{"formula": "Sr2RhBiN (strontium rhodium bismuth nitride)", "sg": "P4/mmm, no. 123", "xc": "r2SCAN+rVV10", "Fermi-level DOS projected onto Sr 4d orbitals (per eV per Sr atom)": 0.22, "Fermi-level DOS projected onto Rh 4d orbitals (per eV per Rh atom)": 0.59, "Fermi-level DOS projected onto Bi 6s orbitals (per eV per Bi atom)": 0.037, "Fermi-level DOS projected onto Bi 6p orbitals (per eV per Bi atom)": 1.01, "Fermi-level DOS projected onto N 2p orbitals (per eV per N atom)": 0.24}
{"formula": "CaNi4Si2 (calcium nickel silicide)", "sg": "P4_2/mnm, no. 136", "xc": "r²SCAN", "Fermi-level DOS projected onto Ca 3d orbitals (per eV per Ca atom)": 0.24, "Fermi-level DOS projected onto Ni 3d orbitals (per eV per Ni atom)": 0.54, "Fermi-level DOS projected onto Si 3p orbitals (per eV per Si atom)": 0.40}
{"formula": "Ti2CrB6", "sg": "P6/mmm", "xc": "r²SCAN", "Fermi-level DOS projected onto Ti 3d orbitals (per eV per Ti atom)": 0.34, "Fermi-level DOS projected onto Cr 3d orbitals (per eV per Cr atom)": 0.66, "Fermi-level DOS projected onto B 2p orbitals (per eV per B atom)": 0.041}
{"formula": "Ag3In", "sg": "Pmmn", "xc": "r²SCAN", "Fermi-level DOS projected onto Ag 4d orbitals (per eV per Ag atom)": 0.054, "Fermi-level DOS projected onto In 5s orbitals (per eV per In atom)": 0.12, "Fermi-level DOS projected onto In 5p orbitals (per eV per In atom)": 0.57}
{"formula": "La2Zn2Ge (lanthanum zinc germanide)", "sg": "C2/m, no. 12", "xc": "r²SCAN", "Fermi-level DOS projected onto La 5d orbitals (per eV per La atom)": 0.47, "Fermi-level DOS projected onto La 4f orbitals (per eV per La atom)": 0.047, "Fermi-level DOS projected onto Zn 3d orbitals (per eV per Zn atom)": 0.005, "Fermi-level DOS projected onto Ge 4s orbitals (per eV per Ge atom)": 0.014, "Fermi-level DOS projected onto Ge 4p orbitals (per eV per Ge atom)": 0.097}
{"formula": "Rh2AuSn intermetallic", "sg": "Fm-3m, no. 225", "xc": "r²SCAN", "Fermi-level DOS projected onto Rh 4d orbitals (per eV per Rh atom)": 0.48, "Fermi-level DOS projected onto Au 5d orbitals (per eV per Au atom)": 0.10, "Fermi-level DOS projected onto Sn 5s orbitals (per eV per Sn atom)": 0.015, "Fermi-level DOS projected onto Sn 5p orbitals (per eV per Sn atom)": 0.092}
{"formula": "CaMg4Ge3 (calcium magnesium germanide)", "sg": "P4/mmm, no. 123", "xc": "r²SCAN", "Fermi-level DOS projected onto Ca 3d orbitals (per eV per Ca atom)": 0.13, "Fermi-level DOS projected onto Ge 4s orbitals (per eV per Ge atom)": 0.011, "Fermi-level DOS projected onto Ge 4p orbitals (per eV per Ge atom)": 0.28}
{"formula": "YMn3Si2 (yttrium manganese silicide)", "sg": "C2/m, no. 12", "xc": "r²SCAN", "Fermi-level DOS projected onto Y 4d orbitals (per eV per Y atom)": 0.73, "Fermi-level DOS projected onto Mn 3d orbitals (per eV per Mn atom)": 0.82, "Fermi-level DOS projected onto Si 3p orbitals (per eV per Si atom)": 0.22}
{"formula": "La2CuAg intermetallic", "sg": "Pmc2_1, no. 26", "xc": "r²SCAN", "Fermi-level DOS projected onto La 5d orbitals (per eV per La atom)": 0.77, "Fermi-level DOS projected onto La 4f orbitals (per eV per La atom)": 0.079, "Fermi-level DOS projected onto Cu 3d orbitals (per eV per Cu atom)": 0.053, "Fermi-level DOS projected onto Ag 4d orbitals (per eV per Ag atom)": 0.030}
{"formula": "CoAu5Zn6 intermetallic", "sg": "C2/m, no. 12", "xc": "r²SCAN", "Fermi-level DOS projected onto Co 3d orbitals (per eV per Co atom)": 0.33, "Fermi-level DOS projected onto Au 5d orbitals (per eV per Au atom)": 0.044, "Fermi-level DOS projected onto Zn 3d orbitals (per eV per Zn atom)": 0.005}
{"formula": "Co2RhIr", "sg": "I-4m2", "xc": "r²SCAN", "Fermi-level DOS projected onto Co 3d orbitals (per eV per Co atom)": 1.00, "Fermi-level DOS projected onto Rh 4d orbitals (per eV per Rh atom)": 1.08, "Fermi-level DOS projected onto Ir 5d orbitals (per eV per Ir atom)": 1.21}
{"formula": "Tl2MgCr3F12", "sg": "R-3m", "xc": "r2SCAN+U", "Fermi-level DOS projected onto Tl 6s orbitals (per eV per Tl atom)": 0.002, "Fermi-level DOS projected onto Tl 6p orbitals (per eV per Tl atom)": 0.016, "Fermi-level DOS projected onto Cr 3d orbitals (per eV per Cr atom)": 1.14, "Fermi-level DOS projected onto F 2p orbitals (per eV per F atom)": 0.041}